Calculated properties

We ran DFT-LDA on Cl_{Se} in tetragonal GaPSe4 (P-42c) (1 out of 32) and found that its net spin magnetization integrated over the cell is 1 Bohr magnetons and its maximum local spin moment is 0.286 Bohr magnetons.
We ran DFT (PBEsol) on the (110) surface plane of tetragonal ZrTi4Co (P4/mmm) (4.2 Å thick) and found that its surface energy is 1.76 J/m^2.
We ran HSE06 hybrid DFT on rhombohedral Sc2S3 (R-3) and found that its lattice parameter a is 6.421 Å and its unit-cell edge length c is 18.29 Å.
We ran r2SCAN meta-GGA on tetragonal Ti2MnRh2AuGa2 (P-4m2) and found that its lattice parameter a is 4.216 Å, its unit-cell edge length c is 6.384 Å, its crystallographic density D_x is 10.14 g/cm3, its mean distance to the closest neighbouring atom is 2.606 Å and its mean interatomic distance between gallium and its 13 nearest neighbouring atoms is 2.773 Å.
When the (110) surface plane of monoclinic Ge2SbTe4 (C2/m) (3.9 Å thick) is calculated with DFT (PBEsol), the density of states within about 0.2 eV of the Fermi energy is 0.518 states/eV per atom.
We ran r2SCAN+SOC on V_{Sn}^{×} (site 5 of 6) in monoclinic ordered Sn0.6Si0.4 (Cm) (30-atom simulation cell, Si-rich chemical potentials) (remark: doubtful: it includes the strain energy of another functional's geometry) and found that its formation enthalpy is 1.47 eV.
We ran DFT (PBEsol) on the (101) surface plane of tetragonal MoPt3Cu2 (P4/mmm) (8.0 Å thick) and found that its density of states within about 0.2 eV of the Fermi energy is 0.738 states/eV per atom.
When the (110) surface plane of tetragonal Pt5Cu (P4/mmm) (5.8 Å thick) is calculated with r2SCAN+SOC (remark: doubtful: it includes the strain energy of another functional's geometry), the surface energy is 2.07 J/m^2.
We ran r2SCAN meta-GGA on a neutral Zr vacancy in Sc4ZrCu5 (P4/mmm) (40-atom cell) and found that its mean outward displacement of first-shell atoms from the defect site is -0.349 Å and its displacement d_max of the most displaced host atom is 0.350 Å.
We ran r2SCAN meta-GGA on V_{Ba}^{×} in trigonal BaCuO2 (P3121) (36 atoms per supercell) and found that its displacement d_max of the most displaced host atom is 0.283 Å.
When a film, in (001) orientation, of ordered Ta0.8Nb0.2C (thickness ≈ 9 Å, Hf substituted for the outermost Ta) is calculated with DFT (PBEsol), the E_vac − E_F is 3.46 eV.
When rhombohedral Ga2S2Te (R-3m) is calculated with DFT-LDA (remark: doubtful: it includes the strain energy of another functional's geometry), the formation energy per atom is -0.45 eV per atom.
When the (110) surface plane of cubic NaLi2Sb (Fm-3m) (12.0 Å thick) is calculated with HSE06 hybrid DFT, the theoretical lowest direct band-gap energy E_dir is 1.216 eV.
We ran HSE06 hybrid DFT on the (11-20) surface plane of rhombohedral ordered AlP0.5Sb0.5 (R3m) (8.2 Å thick) and found that its mean distance to the closest neighbouring atom is 2.451 Å, its extent of the slab's atomic coordinates along the surface normal is 7.253 Å and its smallest interatomic separation is 2.312 Å.
We ran HSE06 hybrid DFT on V_{Al}^{×} (next to 8 Al and 2 Rh) in triclinic CaRhAl11 (P-1) (relative to the pure elements, supercell of 26 atoms) (remark: doubtful: it includes the strain energy of another functional's geometry) and found that its formation enthalpy is 0.30 eV.
When the (100) surface plane of tetragonal YCo2P2 (P4/nmm) (7.7 Å thick) is calculated with PBEsol+DMFT, the long-time d-shell moment in the paramagnet (maximum over sites) is 0.267 Bohr magnetons, the max. instantaneous d moment is 1.406 Bohr magnetons and the quasiparticle mass renormalisation is 1.364.
When Zr_{Ti}^{×} in monoclinic Zr2TiPtSi4 (Pm) (32 atoms per supercell) is calculated with DFT (PBEsol), the density of states within about 0.4 eV of the Fermi energy is 0.502 states/eV per atom.
When S_{F} in tetragonal LiBiF4 (I41/a) (1 out of 16) is calculated with HSE06 hybrid DFT, the theoretical widest DOS gap near the Fermi level E_F is 2.937 eV, the theoretical HOMO-LUMO gap is 1.956 eV, the net spin magnetization integrated over the cell is 1 Bohr magnetons and the maximum local spin moment is 0.713 Bohr magnetons.
We ran r2SCAN meta-GGA on Sr_{Mg}^{×} (next to 8 Mg, 2 Sr and 2 Zn) in orthorhombic SrMg4Zn (Pmma) (24 atoms per supercell) and found that its mean outward displacement of first-shell atoms from the defect site is 0.164 Å and its displacement d_max of the most displaced host atom is 0.299 Å.
We ran r2SCAN+D4 on AlPS4 (C2/m) and found that its directionally averaged hole effective mass (harmonic mean) is 1.155 mₑ.
We ran WC on the (010) surface plane of orthorhombic CoPt3Ni2 (Cmmm) (5.7 Å thick) (remark: doubtful: it includes the strain energy of another functional's geometry) and found that its surface energy is 2.71 J/m^2.
We ran DFT-LDA on a neutral F interstitial in K4H2ClBr (P2/m) (32-atom cell) (remark: doubtful) and found that its net spin magnetization integrated over the cell is 0.000 Bohr magnetons and its maximum local spin moment is 0.000 Bohr magnetons.
We ran r2SCAN meta-GGA on the (100) surface plane of orthorhombic CrRu3 (Pmmn) (8.4 Å thick) and found that its E_vac − E_F is 4.73 eV.
We ran DFT (PBEsol) on Rh3NiB2 (C2/m) and found that its density of states within about 0.4 eV of the Fermi energy is 0.641 states/eV per atom, its G_VRH is 62.02 GPa, its Young's modulus (Voigt–Reuss–Hill average) is 171.9 GPa, its isotropic Poisson ratio (VRH) is 0.386, its longitudinal sound velocity v_l (polycrystalline) is 5.863 km s⁻¹ and its transverse elastic wave velocity in the polycrystal is 2.529 km s⁻¹.
When the (100) surface plane of tetragonal Hf8Sn (I4/mmm) (9.5 Å thick) is calculated with r2SCAN+SOC, the E_vac − E_F is 3.55 eV.
When Br_{S} (6-fold site) in hexagonal Nb3S4 (P63/m) (12.5% Br-doped) is calculated with AM05, the density of states within about 0.4 eV of the Fermi energy is 0.391 states/eV per atom.
We ran HSE06 hybrid DFT on the (100) surface plane of Ruddlesden-Popper Ba2SnO4 (I4/mmm) (8.3 Å thick) and found that its electron affinity χ is 1.38 eV.
We ran r2SCAN meta-GGA on the (101) surface plane of tetragonal Tl2MnCl2Br4 (I4/mmm) (11.4 Å thick) and found that its maximum local spin moment is 3.091 Bohr magnetons.
We ran HSE06 hybrid DFT on the (100) surface plane of tetragonal NaHgPS4 (I-4) (6.3 Å thick) and found that its theoretical lowest direct band-gap energy E_dir is 3.421 eV.
We ran WC on Ag_{Mg}^{×} in tetragonal Ba3MgAg2 (P4/mmm) (24 atoms per supercell) and found that its density of states within about 0.4 eV of the Fermi energy is 0.862 states/eV per atom.
We ran r2SCAN meta-GGA on the (10-10) surface plane of trigonal Mg2MnPd3 (P-3m1) (7.6 Å thick) (remark: not the ground state) and found that its net spin moment is 0.76 Bohr magnetons per atom.
When tetragonal Ti5Pt4Pd (P4/mmm) is calculated with r2SCAN+D3(BJ)-ATM+SOC, the density of states within about 0.2 eV of the Fermi energy is 1.050 states/eV per atom.